First-principles data

a-In-W-O (In:W = 14:1) containing an H_i defect by DD-PBE0 (remark: a learned potential made the glass; not checked against measurements; single trapped electrons weren't searched, and may be lower in hybrids; some of its traps are shallow in r2SCAN, and may ionise in a larger cell) => std. dev. of the charge-state transition level ε(+1/-1) over sites 0.17 eV, std. dev. of ε(+1/-1) across sites, each charge state taken after any hop to lower energy 0.15 eV